Calculated properties

[r2SCAN+rVV10] MgTi₄N₅ (001) (Immm, no. 71), 7.5 Å thick film: γ_surf = 3.5 J/m^2
[r²SCAN] V₄Rh₄Co (001) (I4/mmm, no. 139), 5.5 Å thick film (remark: doubtful): γ_surf = 2.6 J/m^2
[r2SCAN+SOC] ordered Hf₀.₅Ti₀.₅N (11-20) (R-3m, no. 166), 7.7 Å thick film (remark: doubtful: it includes the strain energy of another functional's geometry): γ_surf = 3.0 J/m^2
[BEEF-vdW] RuNi3Cu2 (P3m1), (11-20) surface, 7.6 Å film (remark: doubtful: it includes the strain energy of another functional's geometry): γ_surf = 2.0 J/m^2
[r²SCAN] Ti₃GaN (100) (P4/mbm, no. 127), 14.1 Å thick film: γ_surf = 2.2 J/m^2
[GGA-PBEsol] Ti₂Ge (11-20) (P6₃/mmc, no. 194), 13.4 Å thick film: γ_surf = 1.9 J/m^2
[r2SCAN+SOC] PtCu₂Al₂ (11-20) (P3m1, no. 156), 4.1 Å thick film (remark: doubtful: it includes the strain energy of another functional's geometry): γ_surf = 1.5 J/m^2
[SevenNet-l3i5 (machine-learned potential)] LiErS₂ (11-20) (R-3m, no. 166), 3.9 Å thick film: γ_surf = 0.7 J/m^2
[HSE] Sc2Te (C2/m), (100) surface, 15.0 Å film (remark: doubtful: it includes the strain energy of another functional's geometry): γ_surf = 0.6 J/m^2
[r²SCAN] PdAg₃ (10-11) (P6₃/mmc, no. 194), 10.1 Å thick film: γ_surf = 1.2 J/m^2
[GGA-PBEsol] U₂Pt₂In (100) (P4/mbm, no. 127), 7.7 Å thick film (remark: not the ground state): γ_surf = 1.8 J/m^2
[DFT-LDA] Zr2Ge (P-62m), (10-10) surface, 19.2 Å film (remark: doubtful: it includes the strain energy of another functional's geometry): γ_surf = 2.1 J/m^2
[HSEsol] SrTiNiAs2 (I-4m2), (100) surface, 7.9 Å film (remark: doubtful: it includes the strain energy of another functional's geometry): γ_surf = 1.2 J/m^2
[r2SCAN+D3(BJ)-ATM] ZrSnS4 (P21), (100) surface, 6.2 Å film: γ_surf = 0.3 J/m^2
[HSE12s] NiAgAl₃ (11-20) (R3m, no. 160), 7.1 Å thick film (remark: doubtful: it includes the strain energy of another functional's geometry): γ_surf = 1.1 J/m^2
[r2SCAN+D3(BJ)+SOC] FrScSe₂ (11-20) (P6₃/mmc, no. 194), 4.0 Å thick film (remark: doubtful: it includes the strain energy of another functional's geometry): γ_surf = 0.3 J/m^2
[HISS] Pd8SbSe2 (C2/m), (100) surface, 13.9 Å film (remark: doubtful: it includes the strain energy of another functional's geometry): γ_surf = 0.5 J/m^2
[HSE] SrCu₃Ge₂ (110) (C2/m, no. 12), 7.8 Å thick film (remark: doubtful: it includes the strain energy of another functional's geometry): γ_surf = 1.0 J/m^2
[DFT-LDA] BaCoRhGe₂ (100) (I-4m2, no. 119), 8.1 Å thick film (remark: doubtful: it includes the strain energy of another functional's geometry): γ_surf = 1.2 J/m^2
[HSE] Zr2Pt2AlBi (I-42d), (110) surface, 6.7 Å film (remark: doubtful: it includes the strain energy of another functional's geometry): γ_surf = 1.8 J/m^2
[DFT-LDA] Hg2SSe (I-42d), (110) surface, 6.4 Å film (remark: doubtful: it includes the strain energy of another functional's geometry): γ_surf = 0.4 J/m^2
[r²SCAN] Cu7Al (R-3m), (11-20) surface, 5.2 Å film: γ_surf = 1.6 J/m^2
[DFT-LDA] RhZn₂Al₆ (10-10) (P-62m, no. 189), 12.3 Å thick film (remark: doubtful: it includes the strain energy of another functional's geometry): γ_surf = 1.3 J/m^2
[HSE] Sr₃Ir₂Ga₄ (010) (C2/m, no. 12), 8.9 Å thick film (remark: doubtful: it includes the strain energy of another functional's geometry): γ_surf = 0.9 J/m^2